Calculated properties

compound & symmetry & case & functional & remark & result & experimental value \\
\hline
(100) tetragonal Al-Sn compound Al3Sn surface & No. 139 & 8.5 Å slab & revPBE+SOC & - & work function φ 4.16 eV & - \\
(10-10) cinnabar HgTe surface & - & 10.9 Å slab & HSE06@PBE & - & theoretical VBM–CBM gap 1.47 eV & bulk HgTe (phase not stated): band gap 0.0 eV (zero-gap material) \\
tetragonal Ge5SiN8 & No. 82 & Vac_{N}^{0} defect (next to 2 Ge and 1 Si), 28-atom supercell, referenced to the pure elements & r²SCAN & - & ΔE_f 3.66 eV & - \\
Ga2SeS & - & neutral Ga vacancy (next to 1 Ga, 2 S and 1 Se) in a sheet, 36-atom cell & GGA-PBE & doubtful & ionization potential 5.81 eV & - \\
AgSe & F-43m & Cd substituting for Ag, 1 in 16 & GGA-PBE & - & a-axis length 5.979 angstrom; avg. dopant–NN distance (4 neighbors) 2.674 angstrom; volumetric strain based on volume per atom 0.759 % & - \\
(110) alpha-Bi2Pd surface & No. 12 & 8.2 Å slab & LDA & doubtful: it includes the strain energy of another functional's geometry & surface formation energy 0.90 J m⁻² & - \\
hexagonal Cd4Te3Se & No. 186 & - & PW91 & - & theoretical VBM–CBM gap 0.50 eV & - \\
rhombohedral Ge9Si & No. 160 & Vac_{Ge}^{0} defect (site 1 of 9), supercell of 30 atoms, under silicon-rich conditions & GGA-PBEsol & doubtful & ΔE_f 2.35 eV & - \\
BiSbTe3 & - & sheet & GGA-PBE & - & electron affinity 4.26 eV & - \\
monoclinic Cd2As3P & No. 5 & - & PET-OMAD-S (machine-learned potential) & - & incompressibility 43 GPa & - \\
(11-20) hexagonal tantalum niobium carbide TaNbC2 surface & No. 187 & 7.6 Å slab & GGA-PBE & - & work function φ 3.41 eV & - \\
monoclinic lead tin oxide Pb3SnO4 & No. 6 & two-dimensional crystal, 1L nanosheet & HSE & doubtful & electron affinity 2.38 eV & - \\
rhombohedral BiSbSTe2 & No. 160 & - & optB86b-vdW & - & directionally averaged hole effective mass (harmonic mean) 0.156 mₑ & - \\
K2Sn2AsSb & P3m1 & (11-20) surface, 8.7 Å film & PBE0@PBE & - & electron affinity 1.40 eV & - \\
monoclinic gallium aluminum phosphide GaAlP2 & No. 8 & Ni_{Al} defect (site 1 of 2), +0.8% biaxial strain in the (001) plane (cubic {311}), 12.5% Ni substitution & GGA-PBEsol & doubtful: the moment doesn't fit the electron count, so bands are partly filled on this k-mesh & total spin magnetic moment of the cell 1.97 μ_B; maximum local spin moment 0.774 μ_B & - \\
(0001) hexagonal close-packed Li surface & - & 5.0 Å slab & r²SCAN & - & surface formation energy 0.52 J m⁻² & - \\
BiSbSe3 & - & As substituting for Bi in a sheet, 1 in 7 & GGA-PBEsol & - & a-axis length 4.036 angstrom; thickness between the outermost atoms 6.931 angstrom; avg. dopant–NN distance (6 neighbors) 2.789 angstrom; relative change in area per atom -0.965 % & - \\
C49 HfSi2 & Cmcm & neutral C interstitial, 30-atom cell, Hf-rich & GGA-PBE & doubtful: it includes the strain energy of another functional's geometry & ΔE_f 2.73 eV & - \\
trigonal gallium aluminum nitride Ga2AlN3 & No. 156 & Vac_{Al}^{0} defect (site 2 of 2), supercell of 48 atoms & GGA-PBEsol & doubtful & total spin magnetic moment of the cell 2.999 μ_B & - \\
Cs2SiF6 & Fm-3m & (110) surface, 6.3 Å film & r²SCAN+rVV10 & - & electron affinity 0.76 eV & - \\
yuanjiangite (AuSn) & - & (11-20) facet, 8.6 Å slab & GGA-PBE & - & electronic density of states near the Fermi level (within about 0.2 eV) 0.417 states/eV per atom & - \\
RuNiGe2 & P21 & - & GGA-PBEsol & doubtful & electronic density of states near the Fermi level (within about 0.2 eV) 0.209 states/eV per atom & - \\
orthorhombic niobium molybdenum nitride NbMoN2 & No. 25 & - & r²SCAN+SOC & - & electronic density of states near the Fermi level (within about 0.4 eV) 0.383 states/eV per atom & - \\
SrCuNiAs2 & I-4m2 & Bi substituting for As, 1 in 10 & PBE+rVV10L & - & electronic density of states near the Fermi level (within about 0.4 eV) 0.420 states/eV per atom & - \\